Computed values

formula & case & theory & remark & Marcus barrier for conduction-band electron capture by the +2 charge state [eV] \\
\hline
monoclinic gallium oxide & osmium substitutional on gallium, on the Ga site with 6 O neighbours at a mean 2.00 Å, net spin 3 μB at charge +2 and 2 μB at charge +1 & HISS & such barriers missed their lab check, and real ones can be far lower & 1.16 \\